Crystal	Symmetry	Case	Method	Remark	Result
Cl6 Dy1 Na3	P21/c, #14	magnesium replacing sodium (Mg_{Na}), site 2a at 0 0 0, in the growth that favours it most	r2SCAN+rVV10 with HSE06 band edges	further charges may be stable	E_form at the VBM (q = +1) -4.36 eV; E_form at the VBM (q = 0) 1.00 eV; E_form at the VBM (q = -1) 8.00 eV
O3 Sc1 Y1	P63cm, #185	magnesium replacing scandium (Mg_{Sc}), in the growth that favours it most	r2SCAN with HSE06 band edges	-	E_form at the VBM (q = +1) 0.83 eV; E_form at the VBM (q = 0) 1.21 eV; E_form at the VBM (q = -1) 2.20 eV
Ag1 P1 S1	Pnma, #62	vacancy on the sulfur sublattice (V_{S}), in the growth that favours it most	r2SCAN with HSE06 band edges	-	E_form at the VBM (q = 0) 0.78 eV; E_form at the VBM (q = -1) 2.04 eV; E_form at the VBM (q = -2) 3.51 eV
Al1 La3 O6	Cmc21, #36	magnesium replacing lanthanum (Mg_{La}), site 8b at 0.19 0.39 0.04, in the growth that favours it most	r2SCAN with HSE06 band edges	further charges may be stable	E_form at the VBM (q = +1) 0.89 eV; E_form at the VBM (q = 0) 2.42 eV; E_form at the VBM (q = -1) 3.59 eV
Hf1 Mg2 O4	C2/m, #12	vacancy on the magnesium sublattice (V_{Mg}), in the growth that favours it most	r2SCAN with HSE06 band edges	-	E_form at the VBM (q = +3) 1.77 eV; E_form at the VBM (q = +2) 2.41 eV; E_form at the VBM (q = -1) 4.92 eV; E_form at the VBM (q = -2) 6.89 eV
Ag6 O8 Se1 Si1	I41/amd, #141	chlorine replacing oxygen (Cl_{O}), site 16h at 0 0.06 0.82, in equilibrium with the phases into which the crystal would decompose	r2SCAN with HSE06 band edges	-	E_form at the VBM (q = +1) 1.81 eV; E_form at the VBM (q = 0) 2.47 eV
AgHg2GaS4	I-42m	Mg on Ga's site, in the growth that favours it most	r2SCAN with HSE06 band edges	-	E_form at the VBM (q = +1) 1.05 eV; E_form at the VBM (q = 0) 1.06 eV; E_form at the VBM (q = -1) 1.27 eV
Ag1 In1 S4 Zn2	I-42m, #121	vacancy on the silver sublattice (V_{Ag}), in the growth that favours it most	r2SCAN with HSE06 band edges	-	E_form at the VBM (q = +1) 2.17 eV; E_form at the VBM (q = 0) 1.40 eV; E_form at the VBM (q = -1) 1.52 eV